First-principles data

Task: estimate the DFT (LDA) result for the (101) surface plane of Zr4NiGa (P4/mcc, No. 124) (6.1 Å film) (remark: doubtful: it includes the strain energy of another functional's geometry).
Answer: γ_surf 1.96 J m⁻²

Task: estimate the DFT (r2SCAN) result for the (11-20) surface plane of Ag6Al (R-3, No. 148) (11.3 Å film).
Answer: γ_surf 1.07 J m⁻²

Q: What does DFT (PBEsol) give for the (101) surface plane of Ho2SbO2 (I4/mmm, No. 139) (3.6 Å film)?
A: The γ_surf is 0.80 J m⁻².

Task: estimate the hybrid DFT (HSE06) result for the (100) surface of BaRhPdSb2 (P4/nmm) (7.0 Å film) (remark: doubtful: it includes the strain energy of another functional's geometry).
Answer: γ_surf 0.78 J m⁻²